[PBEsol] VPtGa (Cmcm): distance from platinum to the furthest atom in its first coordination sphere = 2.837 angstrom
[r2SCAN] Pd₂Pt₇AuAg (Cm), biaxially strained by +0.5% in the (010) plane: distance from platinum to the furthest atom in its first coordination sphere = 2.982 angstrom, strain along the (010) plane normal = -0.784 %
[r²SCAN+D3(BJ)] ZrSnPtSe₃Te₃ (Cm), biaxially strained by +0.8% in the (100) plane: distance from platinum to the furthest atom in its first coordination sphere = 2.680 angstrom, strain along the (100) plane normal = -0.999 %
[r²SCAN+D3(BJ)] HfTa₂Pt₂S₁₀ (C2/m), biaxially strained by +4.5% in the (001) plane: distance from platinum to the furthest atom in its first coordination sphere = 2.410 angstrom, strain along the (001) plane normal = -4.682 %
[r2SCAN] Pt3Si (C2/m), -0.75% biaxial strain in the (001) plane: distance from platinum to the furthest atom in its first coordination sphere = 3.153 angstrom, strain along the (001) plane normal = 1.004 %
[r2SCAN] Sr2Pt6Si (C2/m), +1.5% uniaxial strain along [100]: distance from platinum to the furthest atom in its first coordination sphere = 3.182 angstrom, avg. transverse strain εT = -0.463 %
[r²SCAN+D3(BJ)] SnPt₃S₃Se₅ (Pm), biaxially strained by +1% in the (001) plane: distance from platinum to the furthest atom in its first coordination sphere = 2.531 angstrom, strain along the (001) plane normal = -1.766 %
[r2SCAN] D0a NbPt₃: distance from platinum to the furthest atom in its first coordination sphere = 2.846 angstrom